DFT results

Calculations on the Si(Hf)–Si(Hf) complex in zircon-type HfSiO4 (charge +2, spin 1, about C1 symmetry) with DD-PBE0 on HSE06 geometries yield a net spin magnetization summed over all Hf sites of -0.02 electrons, a net spin magnetization summed over all O sites of 2.03 electrons and a net spin magnetization summed over all Si sites of -0.01 electrons.